At the LDA level, cubic Cu3S4Zn [P-43m] shows a volume per atom of 16.9 Å³/atom.